Computed values

- splitting of CH$_2$OH* into co-products CH$_2$* and OH* on the (111) face of platinum: rev-vdW-DF2 C-O distance in the transition state (breaking bond) 2.89 Å, magnitude of the transition state's imaginary frequency (rigid slab) 127 cm-1, net Bader charge on the adsorbate in the transition state -0.23 e, zero-point correction to the forward barrier -0.14 eV
- bare (110) face of tungsten, reaction [C2H6N]* + Hf(MeCp)2Me(OMe) → Me* + [C2H6N]Hf(MeCp)2(OMe) (Hf(MeCp)2Me(OMe) = methoxo(methyl)bis(methylcyclopentadienyl)hafnium) at a full inhibitor layer of bis(dimethylamino)dimethylsilane (bound by SiMe2(NMe2)2 → SiC4H12N* + C2H6N*; 1.3 per nm²), 1.48 nm² cell, gas at 10 Pa: transition-state theory on r2SCAN+rVV10 (remark: not checked against measurements; from a constrained structure, not a true saddle; the final products' energy is unknown; with estimated vibrations) log10 of the net rate per site in s⁻¹, ignoring competing reactions (150 °C) -26.9, log10 of the net rate per site in s⁻¹, ignoring competing reactions (250 °C) -22.8, log10 of the net rate per site in s⁻¹, ignoring competing reactions (350 °C) -19.9
- Sn at the Rh Σ11 (113) symmetric tilt GB with [1$\bar{1}$0] tilt axis (fcc), one solute atom per 0.84 nm²: RPBE (remark: the same calculation in r2SCAN missed its lab check) segregation energy from a substitutional site in bulk Rh (negative if bound) (most stable site) -0.27 eV
- Pca2_1 Hf$_{0.5}$Zr$_{0.5}$O$_2$ (110) slab in vacuum (8 cation layers), polar axis c, Hf and Zr in alternate planes, with 3 × (O added as a peroxide) on each face per 37 Å² cell: r2SCAN+rVV10 (remark: not checked against measurements) effective coordination number in cation layer 1 (counted from the face with the higher vacuum level) 6.5, effective coordination number in cation layer 2 (counted from the face with the higher vacuum level) 6.5, effective coordination number in cation layer 3 (counted from the face with the higher vacuum level) 6.8, effective coordination number in cation layer 4 (counted from the face with the higher vacuum level) 6.8, effective coordination number in cation layer 5 (counted from the face with the higher vacuum level) 6.8, effective coordination number in cation layer 6 (counted from the face with the higher vacuum level) 6.8
- substrate-free HfO$_2$ film 5 cation layers thick, cut parallel to the (111) plane of the cubic Fm-3m crystal, at +3% biaxial strain, bare, held to its symmetry: r2SCAN on r2SCAN+rVV10 geometries (remark: not checked against measurements) energy of the equally strained crystal that it was cut from relative to the bulk monoclinic (P21/c) phase without strain 282.8 meV per cation
- bare (110) face of molybdenum, reaction Ru(EtCp)2 → C14H17Ru* + H* (by C-H scission; Ru(EtCp)2 = bis(ethylcyclopentadienyl)ruthenium) at a full inhibitor layer of butanethiol (bound by BuSH → C4H9S* + ½ H2; 5.9 per nm²), less one molecule per cell,, 1.54 nm² cell: r2SCAN+rVV10 (remark: an unconfirmed saddle; the inhibitors move aside, over an unknown barrier) reacting C-H distance at the transition state 1.60 Å, reacting H-Mo distance at the transition state 2.12 Å, reacting C-Mo distance at the transition state 2.51 Å
- clean (100) surface of MgO, reaction Mg(hfac)2* + 2 H* (on O) → Mg vacancy holding 2 H + Mg(hfac)2(g) at a top Mg atom (originally bonded to 5 O), 1.41 nm² cell: rev-vdW-DF2//r2SCAN+rVV10 (remark: not checked against measurements; a state may be metastable; crowded by its periodic images) desorption energy of the etch product 2.51 eV
- dried amorphous SiO$_2$ with 1.4 × 10¹⁴ free OH/cm² and strained, exposed surface Si, reaction MoO2Cl2 → MoO2Cl2* (in which the surface's O-Si bond parts) at a full inhibitor layer of butanethiol (bound by BuSH → C4H9S* + H*; 0.7 per nm²), 1.45 nm² cell, gas at 10 Pa: transition-state theory on HSE06-D3(BJ)//r2SCAN+rVV10 (remark: not checked against measurements; an unconfirmed saddle; one patch of a glass that a learned potential made; the slab has a lower form; with estimated vibrations) Arrhenius activation energy of the reaction from the adsorbed state (400 °C) 0.19 eV, log10 of the rate constant of the reaction from the adsorbed state in s⁻¹ (400 °C) 10.4, log10 of the reverse rate constant in s⁻¹ (400 °C) 5.3, log10 of the forward rate per site in s⁻¹, ignoring the reverse reaction (400 °C) 3.1
- Ca-Pd-Pb compound CaPdPb in P$\bar{6}$2m, r2SCAN structure: DFT (r2SCAN) mean Fermi velocity 5.83 ×10⁵ m/s
- fluorine interstitial defect in a-In-Ga-O, In/Ga = 1/2, at a site where it rests at charge -1 as a fluoride ion, with F bonded to Ga at 1.95 Å, In at 2.11 Å, Fermi level at the conduction band minimum, against ½F2: DFT (r2SCAN) (remark: a learned potential made the glass; not checked against measurements; one site in one model) formation energy (charge -1) -3.62 eV
- monoclinic ZrO2 in P21/c, Cl on O's site, in its lowest form at each charge: hybrid DFT (HSE06) (remark: not checked against measurements) relaxation volume (charge +1, Fermi level at the valence band top) 4.3 Å³, relaxation volume (charge +1, Fermi level at the conduction band bottom) 3.8 Å³, slope of the formation energy with tensile biaxial strain in the (001) plane (charge +1, Fermi level at the valence band top) -206 meV/%, slope of the formation energy with tensile strain under uniaxial stress along [100] (charge +1, Fermi level at the valence band top) 24 meV/%
- gas-phase dissociative electron attachment e⁻ + Mo(NtBu)2(NH2)2 → Mo(NtBu)(NH2)2⁻ + NtBu: ωB97M-V//ωB97X-D3(BJ) (remark: not checked against measurements) thermochemical threshold energy at 0 K 3.93 eV